DFT results

## RbMg2Cd2Sb3 (Pmmm)
r2SCAN+rVV10 results
4p-projected electron count per Rb site in the occupied bands: 6.0
VBM-referenced center of mass of the occupied Rb 4p partial DOS: -11.91 eV
4d-projected electron count per Cd site in the occupied bands: 10
VBM-referenced center of mass of the occupied Cd 4d partial DOS: -9.07 eV
5s-projected electron count per Sb site in the occupied bands: 1.8
VBM-referenced center of mass of the occupied Sb 5s partial DOS: -9.03 eV